Simulation summary

## zirconium(IV) oxide (space group C2/m), (010) surface, thickness t = 16.3 Å
PBEsol results
electron affinity (EA): 2.75 eV
observed: ZrO2 (phase not stated): electron affinity = 2.4 eV

## Ga2HfNb2 (space group P4/mbm), (100) surface, thickness t = 14.0 Å
HISS results
calculated bandgap energy: 0.00 eV

## ClRe6S23Ta6 (space group P1)
r²SCAN+D3(BJ) results
a: 7.865 angstrom
lattice parameter b: 9.224 angstrom
unit-cell parameter c: 10.39 angstrom

## MnSe8Ti4 (space group F-43m)
r2SCAN results
magnetic moment per atom: 0.54 μB/atom

## Al4BaCaSe4Te4 (space group C222)
mBEEF results
calculated bandgap energy: 2.67 eV

## MoTe2 (space group P-6m2), sheet, 4 layers
rVV10 results
ionization potential: 4.92 eV
observed: MoTe2 (P63/mmc): ionisation energy = 4.9 eV ((0001) face, photoemission)

## LiLuSeS (space group P1)
PBEsol results
εs: 19.0

## KMgH9C2O10 (space group P-1), neutral H vacancy (site 4 of 5), 46-atom cell, from the pure elements
r²SCAN+D3(BJ)-ATM results
remark: doubtful: it includes the strain energy of another functional's geometry
defect formation enthalpy ΔHf: 3.20 eV

## CaCu2Al2 (space group I4/mmm), (100) surface, 4.1 Å film
HISS results
electron work function: 3.47 eV

## Cu2Si2Yb, (100) film, ≈8 Å thick, Cu → Au substitution at the outermost Cu sites
r2SCAN results
D(E) averaged from about 0.2 eV below to about 0.2 eV above EF: 0.395 states/eV per atom

## CuPt-ordered AsIn2P, (11-20) surface, thickness t = 8.5 Å
r2SCAN results
surface energy σ: 0.62 J/m²

## CoPtZn2 (space group Fm-3m), Cu substituting for Zn, 1 in 16
HISS results
remark: doubtful
spin polarization near the Fermi level: -6.81 %
total spin moment per cell: 13.46 μ_B
maximum local spin moment: 1.859 μ_B

## La2IrGe3 (space group P6/mmm)
r2SCAN results
D(E) averaged from about 0.4 eV below to about 0.4 eV above EF: 0.404 states/eV per atom

## PtPdSn4 (space group P4/mmm), neutral Sn vacancy, 24-atom cell
rev-vdW-DF2 results
D(E) averaged from about 0.4 eV below to about 0.4 eV above EF: 0.402 states/eV per atom

## Al2B2Mn3 (space group Cmmm), (100) surface, thickness t = 5.7 Å
HSE06 results
remark: doubtful: the cells may differ in a second way, such as a distortion that only some of them made, so their differences needn't come from the stated change
electron work function: 4.11 eV

## Pt6WZn (space group P4/mmm), neutral Pt vacancy (V_{Pt}) (next to 8 Pt, 2 W and 2 Zn), 32-atom supercell
HSE06 results
D(E) averaged from about 0.4 eV below to about 0.4 eV above EF: 0.366 states/eV per atom